First-principles data

CdHgSe4Zn2 (space group Pm) by Stillinger-Weber (force field) => Hill shear modulus 26.58 GPa, E_Hill 69.44 GPa, maximum phonon frequency at Γ (simulation cell) 322.3 cm⁻¹, excess enthalpy over a mechanical mixture of Pmn21 HgZnSe2 and Pmn21 CdZnSe2 0.125 meV/atom, VRH Poisson's ratio 0.306, polycrystalline longitudinal elastic wave velocity vl 3.902 km/s
Ag7Cu2 (space group C2/m) by PET-OMat-S (machine-learned potential) => Hill shear modulus 25.77 GPa, E_Hill 70.84 GPa, VRH Poisson's ratio 0.374, polycrystalline longitudinal elastic wave velocity vl 3.606 km/s, polycrystalline transverse sound velocity 1.616 km/s, Debye characteristic temperature from elastic data 213.2 K
irarsite (IrAsS) (space group P213) by HSE06 => Hill shear modulus 128.7 GPa, E_Hill 315.4 GPa, single-crystal elastic constant C11 421.3 GPa, single-crystal elastic constant C12 76.58 GPa, single-crystal elastic constant C44 105.7 GPa, VRH Poisson's ratio 0.226
Au8HfIn4Zr7 (space group Amm2) by MACE-MPA-0 (machine-learned potential) => Hill shear modulus 40.39 GPa, E_Hill 109.1 GPa, maximum phonon frequency at Γ (simulation cell) 188.7 cm⁻¹, excess enthalpy over a mechanical mixture of P42/mnm Hf2Au2In and P42/mnm Zr2Au2In -0.589 meV/atom, VRH Poisson's ratio 0.350, polycrystalline longitudinal elastic wave velocity vl 3.921 km/s